Simulation summary

Task: estimate the r²SCAN result for CsCl-type FeTi.
Answer: phonon-limited resistivity at 300 K along the best direction in r2SCAN 6.61 μΩ cm, ratio of the highest to the lowest resistivity by direction in r2SCAN 1, phonon-limited resistivity at 77 K by Ziman's formula 0.54 μΩ cm, rise of the phonon-limited resistivity with temperature at 300 K in r2SCAN 0.41 % per K, Drude lifetime of the electrons at 300 K in r2SCAN 53.7 fs and plasma energy in r2SCAN 3.71 eV

Task: estimate the r²SCAN result for SnGa3Ba (I4mm).
Answer: mean absorption of a small sphere in water from 700 to 1350 nm 4.3 μm² per μm³ and mean absorption of a small sphere in water from 400 to 700 nm 11.2 μm² per μm³

Q: What does PBEsol give for HfSiTe (P4/nmm) (wavelength: 633, thickness: 10)?
A: The yellowness b* is -2, the chroma C* is 3, the share of sunlight that a flat surface absorbs is 53 %, the transmittance of daylight through a film 10 nm thick is 29 %, the width of the hyperbolic range of photon energy is 0.00 eV and the contrast of the reflectance between polarisations at 633 nm is 0 points.

As measured, Bi2Te3 (R-3m) has a thermal conductivity of 3 W/(m K).
Q: What does Boltzmann equation in PET-MAD, on a structure that the potential relaxed and DFT didn't give for Bi2Te3 (P21/m) (temperature: 300)?
A: The mean lattice thermal conductivity at 300 K by the Boltzmann equation in a learned potential is 0.91 W/(m K), the lattice thermal conductivity in its best direction at 300 K by the Boltzmann equation in a learned potential is 1.47 W/(m K), the lattice thermal conductivity in its worst direction at 300 K by the Boltzmann equation in a learned potential is 0.38 W/(m K), the ratio of the best direction's lattice thermal conductivity to the worst's at 300 K by the Boltzmann equation in a learned potential is 3.84, the mean lattice thermal conductivity with one isotope of each element at 300 K by the Boltzmann equation in a learned potential is 0.91 W/(m K) and the mean width of the phonons, as a share of their frequency, at 300 K by the Boltzmann equation in a learned potential is 3.8 %.